When Ga$_{3}$CuTeS$_{4}$ in P1, #1 is calculated with derived from HSE06, and from the study of doping limits (r2SCAN, against HSE06's band edges), the span between the two doping limits is 0.98 eV.

When LiMg14InSeS15 in Amm2 is calculated with derived from HSE06, and from the study of doping limits (r2SCAN, against HSE06's band edges), the span between the two doping limits is 0.74 eV.

We ran derived from HSE06, and from the study of doping limits (r2SCAN, against HSE06's band edges) on Ti$_{3}$GaTl$_{9}$O$_{12}$ in Pm, #6 and found that its span between the two doping limits is 0.36 eV.

We ran derived from HSE06, and from the study of doping limits (r2SCAN+rVV10, against HSE06's band edges) on Mg$_{12}$SbTe$_{10}$I in P$\bar{4}$2m, #111 and found that its span between the two doping limits is 0.52 eV.

When In$_{3}$CdMgCu$_{3}$Si$_{4}$S$_{16}$ in P$\bar{4}$, #81 is calculated with derived from HSE06, and from the study of doping limits (r2SCAN, against HSE06's band edges), the span between the two doping limits is 0.68 eV.

When Li3MgZnAl7Sb4Te8 in P1 is calculated with derived from HSE06, and from the study of doping limits (r2SCAN+rVV10, against HSE06's band edges), the span between the two doping limits is 0.62 eV.

When LuAg4Sc3S8 in R3m is calculated with derived from HSE06, and from the study of doping limits (r2SCAN, against HSE06's band edges), the span between the two doping limits is 0.58 eV.

We ran derived from HSE06, and from the study of doping limits (r2SCAN, against HSE06's band edges) on AlMg$_{2}$Ge$_{2}$P$_{5}$ in I$\bar{4}$, #82 and found that its span between the two doping limits is 0.45 eV.

We ran derived from HSE06, and from the study of doping limits (r2SCAN, against HSE06's band edges) on RbSiTe2 in Fmm2 and found that its span between the two doping limits is 0.89 eV.

We ran derived from HSE06+D3, and from the study of doping limits (r2SCAN, against HSE06's band edges) on Cd$_{2}$Li$_{2}$S$_{3}$ in R$\bar{3}$m, #166 and found that its span between the two doping limits is 1.65 eV.

When Cd$_{2}$HgTe$_{2}$Se in Cmc2$_{1}$, #36 is calculated with derived from HSE06, and from the study of doping limits (r2SCAN+rVV10, against HSE06's band edges), the span between the two doping limits is 1.54 eV.

We ran derived from HSE06, and from the study of doping limits (r2SCAN, against HSE06's band edges) on Al$_{35}$P$_{36}$H$_{3}$ in P3m1, #156 and found that its span between the two doping limits is 0.50 eV.

When Cd$_{2}$PI in I$\bar{4}$2d, #122 is calculated with derived from HSE06, and from the study of doping limits (r2SCAN, against HSE06's band edges), the span between the two doping limits is 1.23 eV.

We ran derived from HSE06, and from the study of doping limits (r2SCAN, against HSE06's band edges) on scheelite erbium orthovanadate and found that its span between the two doping limits is 3.35 eV.

When GaLiGeSe$_{4}$ in I$\bar{4}$, #82 is calculated with derived from HSE06, and from the study of doping limits (r2SCAN+rVV10, against HSE06's band edges), the span between the two doping limits is 1.14 eV.

We ran derived from HSE06, and from the study of doping limits (r2SCAN, against HSE06's band edges) on LiMg2BeGa3Te8 in P-4 and found that its span between the two doping limits is 0.61 eV.

When CuP$_{15}$ in P$\bar{1}$, #2 is calculated with derived from HSE06, and from the study of doping limits (r2SCAN+rVV10, against HSE06's band edges), the span between the two doping limits is 0.92 eV.

We ran derived from HSE06, and from the study of doping limits (r2SCAN, against HSE06's band edges) on chalcopyrite silver aluminium selenide in I$\bar{4}$2d, #122 and found that its span between the two doping limits is 1.68 eV.

When Ta$_{4}$Cu$_{2}$O$_{11}$ in C2/c, #15 is calculated with derived from HSE06, and from the study of doping limits (r2SCAN, against HSE06's band edges), the span between the two doping limits is -0.11 eV.

We ran derived from HSE06, and from the study of doping limits (r2SCAN+rVV10, against HSE06's band edges) on BeGeSb2 in I-42d and found that its span between the two doping limits is 0.91 eV.

We ran derived from HSE06, and from the study of doping limits (r2SCAN+rVV10, against HSE06's band edges) on InZnY$_{3}$CaSe$_{8}$ in R3m, #160 and found that its span between the two doping limits is 0.52 eV.

We ran derived from HSE06, and from the study of doping limits (r2SCAN+rVV10, against HSE06's band edges) on AlMg$_{4}$SbTe$_{4}$ in I$\bar{4}$, #82 and found that its span between the two doping limits is 0.23 eV.

We ran derived from HSE06, and from the study of doping limits (r2SCAN+rVV10, against HSE06's band edges) on InGaS3 in Cmc21 and found that its span between the two doping limits is 2.11 eV.

We ran derived from HSE06, and from the study of doping limits (r2SCAN+rVV10, against HSE06's band edges) on orthorhombic SiP in Cmc21 and found that its span between the two doping limits is 2.65 eV.